Calculations on the reaction O-H* + Ru(EtCp)2 → O-Ru(EtCp)* + EtCpH (Ru(EtCp)2 = bis(ethylcyclopentadienyl)ruthenium) at a full inhibitor layer of (dimethylamino)dimethyl(octyl)silane (bound by SiMe2(nOct)(NMe2) + H* → SiC10H23* + C2H7N; 2.8 per nm²) on a-SiO2 slab with 4.1 surface OH per nm² (1.45 nm² surface unit cell, gas-phase pressure of 10 Pa) with transition-state theory on ωB97M-V//r2SCAN+rVV10 (remark: not checked against measurements; from a constrained structure, not a true saddle; one patch of a glass that a learned potential made; the slab has a lower form; with estimated vibrations) yield a log k (base 10, k in s⁻¹) for the surface reaction from the adsorbed state at 250 °C of -63.6.
With transition-state theory on optB88-vdW//r2SCAN+rVV10, we obtain for the reaction MoO2(acac)2 → C10H13MoO6* + H* (by C-H scission; MoO2(acac)2 = bis(acetylacetonato)dioxomolybdenum) on Ru(0001) (clean surface) (1.57 nm² surface unit cell, gas-phase pressure of 10 Pa) (remark: r2SCAN+rVV10 missed its lab check on sticking probabilities; a bond of the adsorbed molecule is much longer than in the gas; a structure isn't fully relaxed) an Arrhenius activation energy of the surface reaction starting from the adsorbed state at 250 °C of 0.13 eV and a log k (base 10, k in s⁻¹) for the surface reaction from the adsorbed state at 250 °C of 12.4.
With optB88-vdW//r2SCAN+rVV10, we obtain for the reaction Ru(CO)3(tmm·H)* + H2 → RuH(CO)3(tmm·H)* + H* (with that H on an atom that held the fragment) on TiN(111), with a full layer of O in the places of the next N, and H on one O in three, carrying the product of O-H* + Ru(tmm)(CO)3 → O-Ru(CO)3(tmm·H)* (0.93 nm² cell) (remark: not checked against measurements; a product has no bond to the surface, and might desorb; other bonds change too; the precursor's own reaction is doubtful; the reference surface relaxed to a lower form) a ΔE_rxn (separated reactants → adsorbed products) of -0.22 eV.
With transition-state theory on rev-vdW-DF2//r2SCAN+rVV10, we obtain for the reaction Ru(dmpd)2 → Ru(dmpd)* + dmpd* (Ru(dmpd)2 = bis(2,4-dimethylpentadienyl)ruthenium) on bare Cu(111) (1.48 nm² cell, gas at 10 Pa) (remark: this method missed its lab check on sticking probabilities; from a constrained structure, not a true saddle; with estimated vibrations) a log k (base 10, k in s⁻¹) for the surface reaction from the adsorbed state at 250 °C of -3.3.
Calculations on the reaction Ge-H* + Ru(EtCp)2 → Ge-Ru(EtCp)* + EtCpH (Ru(EtCp)2 = bis(ethylcyclopentadienyl)ruthenium) at a full inhibitor layer of (dimethylamino)trimethylsilane (bound by SiMe3(NMe2) + H* → SiC3H9* + C2H7N; 3.3 per nm²) on Si0.5Ge0.5(100), with OH on each dimer's Si and H on its Ge, on alternate sides of the row (1.22 nm² cell, gas at 10 Pa) with transition-state theory on optB88-vdW//r2SCAN+rVV10 (remark: not checked against measurements; a structure isn't fully relaxed; from a constrained structure, not a true saddle; one random arrangement of the alloy; with estimated vibrations) yield an Arrhenius activation energy of the surface reaction starting from the adsorbed state at 250 °C of 6.55 eV, a log k (base 10, k in s⁻¹) for the surface reaction from the adsorbed state at 250 °C of -49.6 and a log10 of the fraction of impinging molecules that react at 250 °C of -61.6.
Calculations on the reaction O-H* + Hf(NMe2)4 → O-Hf(NMe2)3* + HNMe2 (Hf(NMe2)4 = tetrakis(dimethylamido)hafnium) at a full inhibitor layer of phenylphosphonic acid (bound by PhPO3H2 + OH* → PC6H5O3* + H* + H2O; 3.3 per nm²) on a-HfO2 slab with 6.7 surface OH per nm² (1.19 nm² surface unit cell, gas-phase pressure of 10 Pa) with transition-state theory on ωB97M-V//r2SCAN+rVV10 (remark: not checked against measurements; a lower path may exist; one patch of a glass that a learned potential made; with estimated vibrations) yield a log k (base 10, k in s⁻¹) for the surface reaction from the adsorbed state at 250 °C of -15.2.
With optB88-vdW//r2SCAN+rVV10, we obtain for the reaction O-[C3H9Si]* + MoCl5 → O-MoCl4* + [C3H9Si]Cl at a full inhibitor layer of (dimethylamino)trimethylsilane (bound by SiMe3(NMe2) + H* → SiC3H9* + C2H7N; 3.4 per nm²), less one molecule per cell, on Si(100)-(2×1) with one Si–OH and one Si–H per dimer and all Si–OH sites along the same edge of the row (surface cell area 1.18 nm²) (remark: not checked against measurements; an unconfirmed saddle; its electronic state is in doubt) a ΔE_TS (vs. separated reactants) of 0.78 eV.
Calculations on the reaction N-H* + Mn(iPr-amd)2 → N-Mn(iPr-amd)* + HiPr-amd (Mn(iPr-amd)2 = bis(N,N'-diisopropylacetamidinato)manganese) on a-Si3N4 with 4.3 NH2/nm² and 4.3 NH/nm² (2.33 nm² surface unit cell, gas-phase pressure of 10 Pa) with transition-state theory on r2SCAN+rVV10 (remark: not checked against measurements; its edge-sharing tetrahedra may be unusually reactive; one patch of a glass that a learned potential made; the slab has a lower form) yield an E_a for desorption of the gaseous product (Arrhenius, 250 °C) of 1.19 eV, a log10 of the attempt frequency for desorption of the volatile product in s⁻¹ at 250 °C of 19.8 and a log10 of the rate coefficient for desorption of the gaseous product in s⁻¹ at 250 °C of 8.3.
With transition-state theory on HSE06-D3(BJ)//r2SCAN+rVV10, we obtain for the reaction Ru(dmbd)(CO)3 → Ru(dmbd)(CO)2* + CO (Ru(dmbd)(CO)3 = tricarbonyl(2,3-dimethylbutadiene)ruthenium) on hydroxylated (0001) surface of wurtzite ZnO with 5.6 bridging OH groups per nm² (1.08 nm² surface unit cell, gas-phase pressure of 10 Pa) (remark: r2SCAN+rVV10 missed its lab check on sticking probabilities; a lower, reacted state exists; the polar slab has an unscreened field) an Arrhenius activation energy of the surface reaction starting from the adsorbed state at 250 °C of 1.52 eV, a log k (base 10, k in s⁻¹) for the surface reaction from the adsorbed state at 250 °C of -2.5, a log10(k_−1/s⁻¹) for the reverse step at 250 °C of 6.5 and a log10 of the fraction of impinging molecules that react at 250 °C of -13.1.
Calculations on the reaction Ru(EtCp)* + H2 → RuH(EtCp)* + H* (with that H on an atom that held the fragment) on amorphous Al2O3 at 7.2 OH·nm⁻² bearing the O-Ru(EtCp)* species left when Ru(EtCp)(NC4H4) reacts with O-H* and loses its pyrrolyl ligand as pyrrole (1.11 nm² surface unit cell, gas-phase pressure of 10 Pa) with transition-state theory on optB88-vdW//r2SCAN+rVV10 (remark: not checked against measurements; one patch of a glass that a learned potential made; the precursor's own reaction is doubtful; the product can fall back, so it assumes a further step that takes 1 s; the reference surface relaxed to a lower form; the slab has a lower form) yield a log10 of net reaction events per site per second at 150 °C, disregarding competing reactions of -21.1, a log10 of net reaction events per site per second at 250 °C, disregarding competing reactions of -19.1, a log10 of net reaction events per site per second at 350 °C, disregarding competing reactions of -17.8 and a log10 of net reaction events per site per second at 450 °C, disregarding competing reactions of -16.8.
With HSE06-D3(BJ)//r2SCAN+rVV10, we obtain for bis(ethylcyclopentadienyl)ruthenium adsorbed on a full inhibitor layer of bis(dimethylamino)dimethylsilane (bound by SiMe2(NMe2)2 + H* → SiC4H12N* + C2H7N; 2.0 per nm²), less one molecule per cell, on a-MoO3 with 4.1 OH/nm² (Mo native oxide model) (surface cell area 1.46 nm²) (remark: not checked against measurements; one patch of a glass that a learned potential made; the adsorbed precursor is ionized, so this holds only at about one per cell) an energy of molecular adsorption, with negative values meaning bound of -0.88 eV.
With transition-state theory on rev-vdW-DF2//r2SCAN+rVV10, we obtain for the reaction Hf(MeCp)2Me(OMe) → C14H19HfO* + H* (by C-H scission; Hf(MeCp)2Me(OMe) = methoxo(methyl)bis(methylcyclopentadienyl)hafnium) at a full inhibitor layer of aniline (bound by aniline → C6H6N* + ½ H2; 2.7 per nm²) on W(110) (clean surface) (1.48 nm² surface unit cell, gas-phase pressure of 10 Pa) (remark: not checked against measurements; assumes that the H is carried off; with estimated vibrations) a log10 of net reaction events per site per second at 150 °C, disregarding competing reactions of -3.9, a log10 of net reaction events per site per second at 250 °C, disregarding competing reactions of -4.0 and a log10 of net reaction events per site per second at 350 °C, disregarding competing reactions of -4.0.
Calculations on the reaction Ge-H* + PH2(tBu) → Ge-PH(tBu)* + H2 (PH2(tBu) = (tert-butyl)phosphine) on Ge(100)-(2×1) with two H per dimer, one on each dimer atom (surface cell area 1.28 nm²) with ωB97M-V//r2SCAN+rVV10 (remark: not checked against measurements) yield a ΔE_rxn (separated reactants → adsorbed products) of -0.50 eV, an energy of the separated products relative to the separated reactants of -0.45 eV and a desorption energy of the gaseous by-product of 0.05 eV.
With transition-state theory on r2SCAN+rVV10, we obtain for the reaction O-[C4H12NSi]* + HfCl4 → O-HfCl3* + [C4H12NSi]Cl at a full inhibitor layer of bis(dimethylamino)dimethylsilane (bound by SiMe2(NMe2)2 + H* → SiC4H12N* + C2H7N; 1.4 per nm²), less one molecule per cell, on native copper oxide modeled as Cu2O(100) with 5.6 bridging OH nm⁻² (1.43 nm² surface unit cell, gas-phase pressure of 10 Pa) (remark: not checked against measurements; with estimated vibrations) a log k (base 10, k in s⁻¹) for the surface reaction from the adsorbed state at 250 °C of -6.2.
With optB88-vdW//r2SCAN+rVV10, we obtain for the reaction Ru(tmm)(CO)3 → C7H5O3Ru* + H* (by C-H scission, and then H2O leaves to the gas; Ru(tmm)(CO)3 = tricarbonyl(trimethylenemethane)ruthenium) at a full inhibitor layer of (dimethylamino)trimethylsilane (bound by SiMe3(NMe2) + H* → SiC3H9* + C2H7N; 2.8 per nm²), less one molecule per cell, on OH-covered wurtzite CoO(0001) (5.7 bridging OH/nm²) as a model for the native oxide on Co (surface cell area 1.40 nm²) (remark: not checked against measurements; this method nearly closes the oxide's gap) a ΔE_TS (vs. separated reactants) of 0.32 eV, an E_a from the adsorbed state of 1.28 eV, a ΔE‡ shift of the TS level by the inhibitor (inhibited − uninhibited, best site on each) of 0.12 eV, a ΔE_rxn (separated reactants → adsorbed products) of -0.22 eV and an energy of the separated products relative to the separated reactants of 0.50 eV.
With transition-state theory on rev-vdW-DF2//r2SCAN+rVV10, we obtain for the reaction C4H10N* → C4H9* + HN* at a full inhibitor layer of butylamine (bound by BuNH2 → C4H10N* + ½ H2; 5.9 per nm²) on Mo(110) (clean surface) (surface cell area 1.54 nm²) (remark: r2SCAN+rVV10 missed its lab check on layers' densities and losses; the loss may only thin the layer; the products may lie far above their lowest places; the top and products are at different molecules of the layer; with estimated vibrations) a log10 of net reaction events per site per second at 350 °C, disregarding competing reactions of 3.7 and a log10 of net reaction events per site per second at 450 °C, disregarding competing reactions of 3.8.